Within PBEsol, substitutional Mo on Cu sites at the (101)[010] symmetric tilt grain boundary of θ-phase CuAl₂ (one solute atom per 0.92 nm²) (remark: not checked against measurements; a lower structure of the clean boundary exists; the solute relaxes over 1 Å off that site) is found to have a segregation energy from a substitutional site in bulk CuAl2 (negative if bound) (most stable site) of 0.15 eV.